- cubic CrMn$_{2}$Ni (#225): rMS-RPBEl (remark: doubtful) magnetic moment 1.30 μB per atom
- tetragonal Ru$_{2}$CoAl$_{2}$(001) (#139), 14.0-Å-thick slab: HISS magnetic moment 0.52 μB per atom
- Fe2PdNi6 (C2/m): DFT-LDA magnetic moment 1.05 μB per atom
- tetragonal SrMnSb$_{2}$(100) (#129), 8.7-Å-thick slab: r2SCAN meta-GGA (remark: not the ground state) magnetic moment 0.83 μB per atom
- tetragonal CoPt$_{5}$(101) (#123), 10.6-Å-thick slab: r2SCAN meta-GGA magnetic moment 0.59 μB per atom
- cubic WCrFeAl (#216): r2SCAN meta-GGA magnetic moment 0.25 μB per atom
- triclinic TiAlBr$_{2}$Cl$_{4}$ (#2): r2SCAN meta-GGA magnetic moment 0.12 μB per atom
- monoclinic Co$_{7}$Ga$_{3}$(100) (#12), 11.3-Å-thick slab: GGA-PBEsol (remark: doubtful: the cells may differ in a second way, such as a distortion that only some of them made, so their differences needn't come from the stated change) magnetic moment 0.83 μB per atom
- CaCrO$_{3}$, film, in (001) orientation,, thickness ≈ 8 Å, S substituted for the outermost O: GGA-PBEsol magnetic moment 0.53 μB per atom
- PdNi$_{4}$, film, in (110) orientation,, thickness ≈ 9 Å, indexed as {100} in the underlying cubic cell, Au substituted for the outermost Pd: r2SCAN meta-GGA magnetic moment 0.61 μB per atom
- tetragonal Mn$_{2}$GaGe(100) (#107), 5.4-Å-thick slab: GGA-PBEsol (remark: doubtful) magnetic moment 0.50 μB per atom
- tetragonal Sc$_{4}$Ru$_{3}$Co(100) (#139), 6.7-Å-thick slab: GGA-PBEsol magnetic moment 0.09 μB per atom